Simulation summary

Crystal & Case & Functional & Remark & O 1s binding energy shift in the initial-state approximation, relative to the O mean in the pristine film [eV] & Initial-state oxygen 1s core-electron binding energy minus that of the same atom without the defect [eV] \\
\hline
amorphous InGaZnO$_{4}$ with a low mass density of 4.75 g cm⁻³ & O atom (bonded to 1 In and 2 Ga; to 1 In, 2 Ga and 1 Zn without the defect; 2.70 Å from the defect) at interstitial H (charge +1; as a hydroxyl; nearest metals Ga at 2.3 Å, Ga at 2.6 Å, In at 2.7 Å, Ga at 2.9 Å and Ga at 3.1 Å) & DFT-r2SCAN & not checked against measurements; a learned potential made the glass; includes a lasting rearrangement of the glass; without the cell's charged background, about 0.2 eV higher per unit of positive charge; with the core hole its sign may differ & 0.30 & 0.36 \\